Computed values

According to r2SCAN+rVV10, the band of the Si-O stretch of OH bonded to La and Si (2 modes per cell) at the reacting site before the step La-O-H* + Hf(NMe2)4 → La-O-Hf(NMe2)3* + HNMe2 (earlier: LaCp3 binds at O-H and loses Cp as CpH, then H2O replaces the grafted group's Cp with OH, releasing CpH (twice)) on α-cristobalite SiO2(101) with 4.9 single silanols per nm² (1.6 nm² cell) (remark: other bonds also changed, which the equation doesn't show) has a mean bond length ⟨r⟩ of the stretching bonds of 1.626 Å, a longitudinal interatomic force constant (Cartesian IFC) of the bond of 25.7 eV/Å² and a fraction of the band's vibrational character from the assigned motion of 80 %.